First-principles data

tetragonal ordered CoGe0.4Si0.6 [P4/mmm] by MACE-MPA-0 (machine-learned potential) (remark: without LO-TO splitting) => highest Γ-point phonon frequency 398 1/cm
trigonal SnLi2N2 [P-3m1], (10-11) slab, 10.1 Å slab by PW91 => ionisation energy 3.78 eV
Cu3Si [I4/mmm], (100) surface, 7.2 Å film by PET-MAD-S 1.6 (machine-learned potential) => surface energy 1.53 J/m^2
Hg2K, film with its surfaces parallel to the (110) planes, ~9 Å thick, outermost Hg replaced by Zn by GGA-PBEsol (remark: doubtful) => N(E) within ~0.2 eV of EF 0.390 states/eV per atom
triclinic Bi3AgNa2S6 [P-1], neutral missing Bi atom (site 1 of 2), cell size N_atoms = 24 by PBE+D3(BJ) (remark: doubtful: the moment doesn't fit the electron count, so bands are partly filled on this k-mesh) => net spin magnetisation per cell 0.684 μ_B, largest on-site spin moment 0.158 μ_B
rhombohedral ScInO3 [R3c] by GGA-PBEsol => lowest ω_opt(Γ) (< 0 if imaginary) 139.3 1/cm
orthorhombic GaLiSSe [Pmn2_1], (100) slab, 7.8 Å slab by GGA-PBEsol => ionisation energy 5.96 eV
triclinic ReMnS4 [P-1], 2D slab, 2-layer by LDA (remark: doubtful) => electron affinity 4.92 eV